DFT results

Calculations on a carbon-on-silicon antisite neighboring silicon-site gallium in 4H-SiC (4H polytype, charge 0, spin 1/2, on the hexagonal site of Si and the quasi-cubic site of Si, about Cs symmetry, nucleus: Si with 4 C at 1.87 to 1.93 Å, 1.93 Å from the atom with the most spin, mean of 2 alike) with r2SCAN on HSE06 geometries (remark: the isotropic part lacks core polarization) yield an isotropic hyperfine constant a(²⁹Si) of 22.7 MHz and a ²⁹Si anisotropic hyperfine parameter b (with A∥ = a + 2b) of -1.09 MHz.